compound	system	theory	remark	energy required to break the bond at T = 0 K [eV]
gas-phase dissociation pyridazine → C4H3N2 (SMILES [c]1ccnnc1) + H	-	r2SCAN-D4//ωB97X-D3(BJ)	not checked against measurements	4.46
gas-phase dissociation InCpMe → InMe + Cp	-	ωB97M-V//ωB97X-D3(BJ)	not checked against measurements	1.15
dissociation of SiFI2 into SiI2 and F in the gas phase	-	r2SCAN-D4//ωB97X-D3(BJ)	not checked against measurements	4.91
the gas-phase dissociation NH → N + H	-	CCSD(T)//ωB97X-D3(BJ)	not checked against measurements	3.33
gas-phase dissociation ZnHMe → ZnH + CH3	-	r2SCAN-D4//ωB97X-D3(BJ)	not checked against measurements	2.91
the gas-phase dissociation FeF(CO)2 → FeF(CO) + CO	-	PBE0-D3(BJ)//ωB97X-D3(BJ)	not checked against measurements; a ground state's spin is unsure	0.87
dissociation of AlF2(NH2) into AlF(NH2) and F in the gas phase	-	CCSD(T)//ωB97X-D3(BJ)	not checked against measurements	6.82
dissociation of MoO2ClI into MoO2I and Cl in the gas phase	-	ωB97M-V//ωB97X-D3(BJ)	not checked against measurements	4.11
gas-phase dissociation GaMe2(hfac) → GaMe2 + hfac	hfac: hexafluoroacetylacetonato	PBE0-D3(BJ)//ωB97X-D3(BJ)	not checked against measurements	4.81
dissociation of BHFCl into BFCl and H in the gas phase	-	CCSD(T)//ωB97X-D3(BJ)	not checked against measurements	4.53
gas-phase dissociation SnH(OMe)3 → Sn(OMe)3 + H	-	PBE0-D3(BJ)//ωB97X-D3(BJ)	not checked against measurements	2.81
the gas-phase dissociation SnCl3(NMe2) → SnCl2(NMe2) + Cl	-	PBE0-D3(BJ)//ωB97X-D3(BJ)	not checked against measurements	3.18